DFT (r2SCAN) predicts that a neutral Ba vacancy defect in Ba2 O5 Sc2 [No. 55] (remark: unsure) has a change in net spin moment caused by a single vacancy of 0.00 μB. DFT (r2SCAN) predicts that a neutral O vacancy in Sr4Ir6O19 [I23] has a change in net spin moment caused by a single vacancy of 2.91 μB.